Computed values

| formula | case | method | remark | result |
|---|---|---|---|---|
| gaseous B(SiCl3)Cl2 | name: dichloro(trichlorosilyl)borane | binary-encounter-Bethe (BEB) theory on Hartree-Fock orbitals with an ωB97M-V threshold | this method missed its lab check | peak total electron-impact ionization cross section 18.6 Å² |
| gaseous NCl2Br | name: bromodichloroamine | binary-encounter-Bethe (BEB) theory on G0W0 levels//ωB97X-D3(BJ) | this method missed its lab check | peak total electron-impact ionization cross section 12.7 Å² |
| gaseous Co(CO)2 | name: dicarbonylcobalt | binary-encounter-Bethe (BEB) theory on G0W0 levels//ωB97X-D3(BJ) | not checked against measurements | peak total electron-impact ionization cross section 10.9 Å²; electron energy at the peak of the ionization cross section 100 eV |
| gaseous InH3(OMe2) | name: (dimethyl ether)trihydridoindium | binary-encounter-Bethe (BEB) theory on G0W0 levels//ωB97X-D3(BJ) | this method missed its lab check | peak total electron-impact ionization cross section 13.5 Å² |
| gaseous SnMe3(OAc) | name: (acetato)trimethyltin | binary-encounter-Bethe (BEB) theory on Hartree-Fock orbitals with an ωB97M-V threshold | this method missed its lab check | peak total electron-impact ionization cross section 19.3 Å² |
| gaseous Se(tBu)2 | name: bis(tert-butyl)selenium | binary-encounter-Bethe (BEB) theory on G0W0 levels//ωB97X-D3(BJ) | this method missed its lab check | peak total electron-impact ionization cross section 28.7 Å² |
| gaseous TeMe2 | name: dimethyltellurium | binary-encounter-Bethe (BEB) theory on Hartree-Fock orbitals with an ωB97M-V threshold | this method missed its lab check | peak total electron-impact ionization cross section 11.5 Å² |
| gaseous SbH2(NEt2) | name: (diethylamido)dihydridoantimony | binary-encounter-Bethe (BEB) theory on Hartree-Fock orbitals with an ωB97M-V threshold | this method missed its lab check | peak total electron-impact ionization cross section 18.3 Å² |
| gaseous TeMe(vinyl) | name: methyl(vinyl)tellurium | binary-encounter-Bethe (BEB) theory on Hartree-Fock orbitals with an ωB97M-V threshold | this method missed its lab check | peak total electron-impact ionization cross section 13.1 Å² |
| gaseous Al(EtCp)Me | name: (ethylcyclopentadienyl)(methyl)aluminium | binary-encounter-Bethe (BEB) theory on Hartree-Fock orbitals with an ωB97M-V threshold | this method missed its lab check | peak total electron-impact ionization cross section 22.4 Å² |
| gaseous NO | name: nitric oxide | binary-encounter-Bethe (BEB) theory on G0W0 levels//ωB97X-D3(BJ) | this method missed its lab check | peak total electron-impact ionization cross section 2.94 Å² |
| gaseous SbMe2(OSiMe3) | name: dimethyl(trimethylsiloxo)antimony | binary-encounter-Bethe (BEB) theory on Hartree-Fock orbitals with an ωB97M-V threshold | this method missed its lab check | peak total electron-impact ionization cross section 23.1 Å² |
| gaseous SiF(NMe2)3 | name: tris(dimethylamino)fluorosilane | binary-encounter-Bethe (BEB) theory on G0W0 levels//ωB97X-D3(BJ) | this method missed its lab check | peak total electron-impact ionization cross section 29.4 Å² |
| gaseous HfCl3(NH3) | name: amminetrichlorohafnium | binary-encounter-Bethe (BEB) theory on G0W0 levels//ωB97X-D3(BJ) | not checked against measurements | peak total electron-impact ionization cross section 18.6 Å²; electron energy at the peak of the ionization cross section 67 eV |
| gaseous GaHMeCl | name: chlorohydrido(methyl)gallium | binary-encounter-Bethe (BEB) theory on G0W0 levels//ωB97X-D3(BJ) | this method missed its lab check | peak total electron-impact ionization cross section 10.0 Å² |
| gaseous allyl | name: allyl radical | binary-encounter-Bethe (BEB) theory on G0W0 levels//ωB97X-D3(BJ) | this method missed its lab check | peak total electron-impact ionization cross section 8.09 Å² |